formula	symmetry	case	functional	remark	result
indium monophosphide	-	uniaxial strain ∥ [110]: -1.5%	DFT (LDA)	-	energy relative to the unstrained cell 1.661 meV/atom; uniaxial stress, positive in tension -1.436 GPa
Pb<sub>2</sub>SSe	R-3m	(11-20) in-plane biaxial strain of +1%	PET-OMAD-S (machine-learned potential)	-	energy relative to the unstrained cell 1.466 meV/atom; mean in-plane stress, positive in tension 0.841 GPa
AgCu<sub>5</sub>Sn<sub>2</sub>	Pmm2	(001) in-plane biaxial strain of +1.6%	DFT-PBEsol	doubtful: the k-mesh, or the interpolation on it, may be too coarse	energy relative to the unstrained cell 3.445 meV/atom
MgPbBi<sub>2</sub>	P4/mmm	(001) in-plane biaxial strain of +1.2%	DFT (LDA)	doubtful	energy relative to the unstrained cell 1.821 meV/atom
NaYAsBr	R3m	+2% biaxial strain in the (0001) plane	DFT-PBE	-	energy relative to the unstrained cell 5.657 meV/atom; mean in-plane stress, positive in tension 1.512 GPa
Pb<sub>3</sub>ZrTi<sub>2</sub>O<sub>9</sub>	Pmm2	(001) in-plane biaxial strain of -1%	DFT-r2SCAN	-	energy relative to the unstrained cell 1.230 meV/atom; mean in-plane stress, positive in tension -1.403 GPa
Cd<sub>3</sub>HgTe<sub>4</sub>	P-43m	(001) in-plane biaxial strain of -1%	DFT (LDA)	-	energy relative to the unstrained cell 0.944 meV/atom; mean in-plane stress, positive in tension -0.429 GPa
SnGeBi<sub>4</sub>Se<sub>8</sub>	-	2D sheet, biaxially strained in plane by +0.5%	DFT-r2SCAN	-	energy relative to the unstrained cell 0.281 meV/atom; mean in-plane stress, positive in tension 0.518 N/m
Ba4PbTi5O15	P4/mmm	+1.5% biaxial strain in the (001) plane	PET-MAD-S 1.6 (machine-learned potential)	-	energy relative to the unstrained cell 5.594 meV/atom; mean in-plane stress, positive in tension 4.607 GPa
Bi<sub>3</sub>SbTe<sub>6</sub>	Pm	uniaxial strain ∥ [100]: +2.4%	rev-vdW-DF2	-	energy relative to the unstrained cell 2.778 meV/atom; uniaxial stress, positive in tension 1.081 GPa
RuPdGe<sub>2</sub>	P2<sub>1</sub>	(001) in-plane biaxial strain of -2.4%	MACE-MPA-0 (machine-learned potential)	-	energy relative to the unstrained cell 10.15 meV/atom; mean in-plane stress, positive in tension -4.615 GPa
Si5CGe4	R3m	+3% biaxial strain in the (0001) plane, other dimensions held	SevenNet-0 (machine-learned potential)	-	energy relative to the unstrained cell 13.54 meV/atom; mean in-plane stress, positive in tension 3.645 GPa
ZrSnTe4	-	sheet, -1% biaxial strain in its plane	DFT-PBE	-	energy relative to the unstrained cell 1.992 meV/atom; mean in-plane stress, positive in tension -0.546 N/m
BaSrHfTiO<sub>6</sub>	F-43m	(001) in-plane biaxial strain of -2.25%	DFT-PBEsol	-	energy relative to the unstrained cell 17.63 meV/atom; mean in-plane stress, positive in tension -9.816 GPa
Fe<sub>3</sub>NiP<sub>4</sub>	Pm	uniaxial strain ∥ [100]: +3%	PET-OMAD-S (machine-learned potential)	-	energy relative to the unstrained cell 8.943 meV/atom; uniaxial stress, positive in tension 8.264 GPa
Zn<sub>4</sub>Ta<sub>2</sub>O<sub>9</sub>	P-3c1	under biaxial strain of +3% in the (10-10) plane, other dimensions fixed	SevenNet-l3i5+D3(BJ) (machine-learned potential)	-	energy relative to the unstrained cell 19.80 meV/atom; mean in-plane stress, positive in tension 8.603 GPa